{"compound": "H interstitial near the interface between Al₂O₃ and In-terminated InAs(001)", "system": "4.5 Å into the amorphous Al2O3 from interface 2, the lower cation-terminated (001) face of InAs against Al2O3, bonded to 1 O at charge +1, bonded to 2 Al at charge -1", "method": "HSE", "remark": "one site in one model; shallow levels aren't counted; includes a wider rearrangement of the stack", "q (E_VBM ≤ EF ≤ E_CBM, InAs) [e]": 1}